Computed values

Formula & Space group & Theory & Result \\
\hline
MgCa4Li5As5 & R3m, no. 160 & r²SCAN+rVV10 & density 3.25 g/cm³; energy above competing phases 20 meV/atom; cohesive energy 3.42 eV/atom \\
ordered Sn0.5Ge0.5Te & R3m, no. 160 & r²SCAN+rVV10, averaged at 300 K & mean hole mass 0.16 mₑ \\